When silicon (Si) (Ia-3) (strained +3.6% in shear between [001] and [110]) is calculated with DFT (r2SCAN), the calculated band gap is 0.00 eV. Experiment gives unstrained Si (BC8, Ia-3) a band gap of 0.03 eV (direct).
We ran DFT-LDA on La4Pb3SiO4 (I4mm) and found that its calculated band gap is 0.00 eV.
We ran hybrid DFT (HSE06) on CSi7 (P-4m2) (remark: doubtful) and found that its calculated band gap is 0.27 eV.
We ran DFT (PBEsol) on SrBaO4 (C2/m) and found that its calculated band gap is 2.29 eV.